ZrO$_2$ (amorphous), one Ne atom, solute at rest in its lowest-energy site in one amorphous cell, centred 2.38 Å from the nearest atom of the solute-free host, minimum solute–host separation r(Ne–Zr) = 2.52 Å
functional: r2SCAN+rVV10
remark: a learned potential made the glass
Bader charge on Ne: -0.05 e
Δr$_{max}$ of the host atoms: 0.18 Å
host strain energy: 0.06 eV

SiO$_2$ (amorphous, low density), one Ne atom, solute at rest in its lowest-energy site in one amorphous cell, centred 2.91 Å from the nearest atom of the solute-free host, minimum solute–host separation r(Ne–O) = 2.93 Å
functional: r2SCAN+rVV10
remark: the glass is a bond-switching model
Bader charge on Ne: -0.02 e
Δr$_{max}$ of the host atoms: 0.03 Å
host strain energy: 0.00 eV

amorphous Si$_{36}$F$_8$O$_{68}$ representing fluorosilicate glass (SiOF) with 7 at.% F, one Ne atom, solute at rest in its lowest-energy site in one amorphous cell, centred 2.93 Å from the nearest atom of the solute-free host, minimum solute–host separation r(Ne–O) = 2.94 Å
functional: r2SCAN+rVV10
remark: the glass is a bond-switching model
Bader charge on Ne: -0.02 e
Δr$_{max}$ of the host atoms: 0.01 Å
host strain energy: 0.00 eV

sp²-bonded amorphous phase of BN, one Ne atom, at the TS in the bottleneck ring (6 B, 6 N) of one supercell, centered 1.88 Å from the nearest atom of the undistorted network, nearest contact 2.17 Å (Ne–B)
functional: r2SCAN+rVV10
remark: the glass is a bond-switching model
Bader charge on Ne: -0.06 e
Δr$_{max}$ of the host atoms: 0.46 Å
host strain energy: 1.05 eV